DFT results

Formula & System & Method & Remark & Result \\
\hline
lone iridium atom on a free-standing one-layer 1H-WSe2 membrane with a small pore of two neighbouring missing Se columns & at its adsorption site & r2SCAN+rVV10 & this method missed its lab check & absolute out-of-plane displacement from the sheet mid-plane 1.14 angstrom \\
Sc adatom on suspended graphene containing a divacancy (DV) & saddle-point geometry for through-sheet diffusion & r2SCAN+rVV10 & - & absolute out-of-plane displacement from the sheet mid-plane 0.00 angstrom; net Bader charge of Sc 1.82 e; μ_Sc (Hirshfeld) 0.08 Bohr magnetons; N↑ − N↓ 1 Bohr magnetons; minimum Sc–C distance 2.06 angstrom; E_def of the sheet 3.45 eV \\